First-principles data

crystal & symmetry & method & net magnetic moment μ [μ_B/atom] \\
\hline
α-aluminum orthoarsenate & - & r2SCAN0 & 0.00 \\
BaNi$_2$(AsO$_4$)$_2$ & R$\bar{3}$ & r2SCAN+U+rVV10 & 0.00 \\